Crystal & Space group & System & Functional & Surface energy [J m⁻²] \\
\hline
GaSn2Bi & R3m & (10-11) surface & r2SCAN+rVV10 & 0.75 \\